Computed values

[DFT-PBEsol] NaAlSn2O6 (R3, rhombohedral): orientationally averaged electronic relative permittivity εr,∞ = 4.130, directionally averaged long-wavelength refractive index = 2.032
[DFT (r2SCAN)] La2Sc2Ge2N(100) surface (I4/mmm, tetragonal), slab thickness = 8.7 Å: surface formation energy = 1.34 J m⁻²